{"compound": "Sr3ZnPtO6", "space_group": "R-3c", "system": "Cd substituting for Zn, 1 in 4", "method": "GW (G0W0 from PBEsol)", "calculated largest eigenvalue gap in the neighborhood of the Fermi level [eV]": 3.746, "calculated electronic gap between occupied and empty levels [eV]": 3.746}